| Crystal | System | Theory | Remark | Result |
|---|---|---|---|---|
| InF3(01-12) | ligand transfer F* + AlCl(CH3)2 → CH3* + AlFCl(CH3), which hands CH3 to a top In atom (originally bonded to 6 F; already with 1 CH3 in place of as many F), 1.17 nm² cell | r2SCAN+rVV10 | - | Bader charge of the reacting F atom in the activated complex -0.76 e; Bader charge of the reacting Al atom in the activated complex 2.47 e; Bader charge of the reacting C atom in the activated complex -0.79 e |
| LiF (100) surface | ligand transfer F* + BFCl2 → Cl* + BF2Cl, which hands Cl to a top Li atom (originally bonded to 5 F), 1.18 nm² cell | r2SCAN+rVV10 | the saddle covers only a later part of the step | Bader charge of the reacting F atom in the activated complex -0.88 e; Bader charge of the reacting B atom in the activated complex 2.32 e; Bader charge of the reacting Cl atom in the activated complex -0.76 e |